First-principles data

- 2H-SiC (P63mc): DFT (PBEsol) total energy with respect to the R3m structure 4.26 meV atom⁻¹